Simulation summary

| Crystal | Space group | Functional | Remark | Formation energy per atom [eV per atom] |
|---|---|---|---|---|
| Sb4Te5Se | Pm | PBE+D3 | doubtful: it includes the strain energy of another functional's geometry | -0.39 |
| InAlPAs | P3m1 | DFT-PBEsol | - | -0.33 |